First-principles data

Hf0.5Zr0.5O2:Mn (6.25 cat%) in the monoclinic P21/c phase with compensating V_O on 3.12% of sites, cell and ions relaxed to zero stress, single Hf15Zr15Mn2O62 SQS cell | r²SCAN+rVV10 | average Z*_Born(Mn): 2.42 e | average Z*_Born(Hf): 5.13 e | average Z*_Born(Zr): 5.21 e | average Z*_Born(O): -2.58 e
Ti-doped monoclinic ZrO2 (P21/c) with 6.25% of cation sites substituted, epitaxially strained to the (111) plane of the polar phase at +1% biaxial strain, in its own lowest-energy orientation, single Zr30Ti2O64 SQS | HSE06 on r²SCAN+rVV10 geometries (remark: not checked against measurements) | E_HOMO − E_HOMO(polar Pca2_1 film), anion-aligned: -0.18 eV | conduction-band offset relative to the polar Pca21 film (anion-aligned): 0.04 eV
Ce-doped monoclinic Hf0.25Zr0.75O2 (P21/c) with 3.12% of cation sites substituted, cell and ions relaxed to zero stress, single Zr24Hf7CeO64 SQS cell | GGA-PBEsol (remark: not checked against measurements) | orientationally averaged ε∞: 5.30
InGaZnO4 (P2/m), Si on Ga's site next to interstitial O, Ga and Zn ordered in rows, charge +1, C1 but nearly Cs symmetry, local vibrational mode: the 4th highest of 4, mainly a stretch of Si-O | r²SCAN (remark: its lab check passed, but had no case like this) | change in harmonic vibrational frequency upon ¹⁸O labeling of the ¹⁶O atom of the defect: -6.6 cm⁻¹ | Δω_harm (²⁸Si→³⁰Si at defect Si): -0.7 cm⁻¹
MoF5* + SiCl3* → MoF4* + SiCl3F* on tetragonal MoSi2(112) (Si termination) | rev-vdW-DF2 (remark: this method missed its lab check; a lower path, on which other bonds change too, may exist; further bonds break past the saddle) | activation energy Ea (reference: reactants adsorbed separately): 0.83 eV
gas-phase reaction RuF5 + SiH4 → RuHF4 + SiH3F | transition-state theory on ωB97M-V//PBE0-D3(BJ) (remark: not checked against measurements; the reactants first form a complex; oxidative addition wasn't searched; at the collision or kT/h limit) | decadic logarithm of the rate per molecule (s⁻¹) at T = 300 °C with 100 Pa of the co-reactant: 6.8
extra hydrogen atom in an interstitial position near the boundary between HfO2/SiO2 and the (001) face of Si0.75Ge0.25 strained to match silicon, 1.6 Å into the amorphous SiO2 from interface 1, the upper (001) face of Si0.75Ge0.25 against SiO2, bonded to 1 O at charge +1, bonded to 1 Si at charge -1 | r²SCAN (remark: one site in one model; one charge is only metastable; a lower state of another sort isn't counted; its depth differs with its charge; the same calculation in HSE06 missed its lab check) | (+1/0) charge transition level above the VBM of Si0.75Ge0.25: 0.80 eV | (+1/-1) charge transition level above the VBM of Si0.75Ge0.25: -0.38 eV
gas-phase ion-pair formation e⁻ + 2-C4F8 → CF3CFCFCF2⁺ + F⁻ + e⁻, parent molecule: (E)-octafluoro-2-butene | PBE0-D3(BJ)//ωB97X-D3(BJ) (remark: not checked against measurements) | thermochemical threshold at 0 K: 9.83 eV